{"formula": "Cu diffusion in bulk fcc Au", "xc": "RPBE", "remark": "the same calculation in r2SCAN missed its lab check", "substitutional Cu energy relative to the most stable Cu site there [eV]": 0.00, "energy difference between the substitutional Cu–vacancy pair on Au sites and the most stable state of Cu there [eV]": 0.30}